HSE06 (partly with r2SCAN force constants) + T-matrix and Boltzmann transport run on 4H-SiC, Zn at an interstitial site, 4H phase, defects with charge +2, ignoring phonon scattering by free carriers, mean over crystal directions (remark: the same calculation in r2SCAN missed its lab check on dopants that give free carriers; the defect's scattering is probably a little low) finished: threshold defect concentration (lowering the lattice thermal conductivity at 300 K by 10%) = 2.1e+18 cm⁻³, threshold defect concentration (lowering the lattice thermal conductivity at 300 K by 50%) = 4.6e+19 cm⁻³